| formula | functional | shortest Mo–Mo interatomic distance [angstrom] |
|---|---|---|
| Σ67 (972)[-111] symmetric tilt grain boundary in bcc Mo | r2SCAN meta-GGA | 2.42 |